{"compound": "Ag2HgPbS2TeSe", "space_group": "P1", "method": "PBEsol", "computed band-gap energy [eV]": 0.0}
{"compound": "BiSeBr", "space_group": "P63mc", "system": "+2.25% biaxial strain in the (0001) plane", "method": "LDA", "computed band-gap energy [eV]": 1.1, "experiment": "unstrained BiSeBr (Pnma): optical gap = 1.5 eV (light polarised E parallel to c)"}
{"compound": "Sn2ZrHfO8", "space_group": "No. 5", "method": "HSE06", "computed band-gap energy [eV]": 5.0}
{"compound": "Ge2Si", "space_group": "No. 44", "system": "ε_[001] = -1.5%, uniaxial", "method": "GFN1-xTB (tight binding)", "computed band-gap energy [eV]": 0.2}
{"compound": "SnPd5", "space_group": "No. 12", "system": "-1.5% biaxial strain parallel to (010)", "method": "HSE12s", "computed band-gap energy [eV]": 0.0}
{"compound": "tetragonal copper nitroprusside (CuFeC5N6O)", "system": "+2.4% equibiaxial strain in (001), other strain components zero", "method": "DSH", "computed band-gap energy [eV]": 6.5}
{"compound": "Zn8S6TeSe", "space_group": "Pm", "method": "HSE06", "computed band-gap energy [eV]": 2.8}
{"compound": "ZnSrC2O6", "space_group": "No. 148", "system": "+1.5% equibiaxial strain in (10-10), other strain components zero", "method": "HSE06", "computed band-gap energy [eV]": 5.9}